DFT results

compound	symmetry	method	result
Ga2Pd5Ba	Immm	r²SCAN	number of 5p electrons per barium atom in filled states 5.9; barium 5p band centre (filled states only, Fermi level at zero) -13.55 eV; number of 4d electrons per palladium atom in filled states 9.4; palladium 4d band centre (filled states only, Fermi level at zero) -2.99 eV; number of 4s electrons per gallium atom in filled states 1.3; gallium 4s band centre (filled states only, Fermi level at zero) -6.70 eV
Sn2Ag2MgSr	P-3m1	r²SCAN	number of 4d electrons per silver atom in filled states 9.8; silver 4d band centre (filled states only, Fermi level at zero) -5.29 eV; number of 5s electrons per tin atom in filled states 1.7; tin 5s band centre (filled states only, Fermi level at zero) -7.41 eV; number of 5p electrons per tin atom in filled states 3.7; tin 5p band centre (filled states only, Fermi level at zero) -2.22 eV
NaTl3In4I8	R-3m	r2SCAN+rVV10	number of 6s electrons per thallium atom in filled states 2.0; normalized first moment of the occupied Tl 6s projected density of states about the VBM -4.85 eV; number of 6p electrons per thallium atom in filled states 1.0; number of 5s electrons per indium atom in filled states 1.9; normalized first moment of the occupied In 5s projected density of states about the VBM -3.22 eV; number of 5p electrons per indium atom in filled states 1.0
HT-TiTbGe	-	r²SCAN	number of 5d electrons per terbium atom in filled states 2.2; terbium 5d band centre (filled states only, Fermi level at zero) -1.84 eV; number of 3d electrons per titanium atom in filled states 2.8; titanium 3d band centre (filled states only, Fermi level at zero) -1.45 eV; number of 4s electrons per germanium atom in filled states 1.4; germanium 4s band centre (filled states only, Fermi level at zero) -8.57 eV
LaZr4N6	Cmcm	r²SCAN	number of 2p electrons per nitrogen atom in filled states 4.1; nitrogen 2p band centre (filled states only, Fermi level at zero) -4.18 eV
Zr3Zn2In	P4/mmm	r²SCAN	number of 5p electrons per indium atom in filled states 2.3; indium 5p band centre (filled states only, Fermi level at zero) -2.85 eV
gamma-molybdenum monocarbide	P-6m2	r²SCAN	number of 4d electrons per molybdenum atom in filled states 4.9; molybdenum 4d band centre (filled states only, Fermi level at zero) -3.48 eV; number of 2p electrons per carbon atom in filled states 3.2; carbon 2p band centre (filled states only, Fermi level at zero) -3.83 eV
K8OI3Br3	R-3m	r2SCAN+rVV10	number of 4p electrons per bromine atom in filled states 5.8; normalized first moment of the occupied Br 4p projected density of states about the VBM -3.00 eV
LaCoRhGe2	I-4m2	r²SCAN	number of 4d electrons per rhodium atom in filled states 8.4; rhodium 4d band centre (filled states only, Fermi level at zero) -2.86 eV; number of 4s electrons per germanium atom in filled states 1.4; germanium 4s band centre (filled states only, Fermi level at zero) -9.15 eV; number of 4p electrons per germanium atom in filled states 2.9; germanium 4p band centre (filled states only, Fermi level at zero) -3.28 eV
Co2Sc5Ge	I4/mcm	r²SCAN	number of 3d electrons per scandium atom in filled states 1.8; scandium 3d band centre (filled states only, Fermi level at zero) -1.63 eV; number of 3d electrons per cobalt atom in filled states 7.9; cobalt 3d band centre (filled states only, Fermi level at zero) -1.95 eV; number of 4s electrons per germanium atom in filled states 1.5; germanium 4s band centre (filled states only, Fermi level at zero) -8.77 eV
FeSbP4O14	Pna21	r2SCAN+U	number of 3d electrons per iron atom in filled states 5.5; normalized first moment of the occupied Fe 3d projected density of states about the VBM -5.66 eV; number of 5s electrons per antimony atom in filled states 0.7; normalized first moment of the occupied Sb 5s projected density of states about the VBM -10.47 eV; number of 5p electrons per antimony atom in filled states 1.1; normalized first moment of the occupied Sb 5p projected density of states about the VBM -7.08 eV
Bi4NbO8Br	Pbcn	r²SCAN	number of 2p electrons per oxygen atom in filled states 4.9; normalized first moment of the occupied O 2p projected density of states about the VBM -2.35 eV; number of 4p electrons per bromine atom in filled states 5.6; normalized first moment of the occupied Br 4p projected density of states about the VBM -1.57 eV